Simulation summary

Compound  Symmetry  Case  Method  Result
Cd4ZnS2Te3  R3m, No. 160  -  Stillinger-Weber (force field)  atomic volume 29 Å³ per atom
Au3Sn2In  P-6m2, No. 187  -  PBEsol  formation energy per atom 0.0 eV/atom
IrPt  R-3m  on the lattice of IrRh  SCAN  density of states within about 0.2 eV of the Fermi energy 1.101 states/eV per atom; mean Fermi velocity ⟨v_F⟩ 5.663 10⁵ m/s
NaSnBr3  Cmc21  +1.5% biaxial strain in the (010) plane, other dimensions held  r2SCAN+rVV10  strain energy 1.536 meV/atom; average in-plane stress (tensile positive) 0.500 GPa